Simulation summary

According to r2SCAN, monoclinic KLi5F6 (C2/m) (remark: doubtful: the cell and its end members may not have kept one structure) has a formation energy referenced to the Fm-3m phases of KF and LiF of 121.3 meV per atom.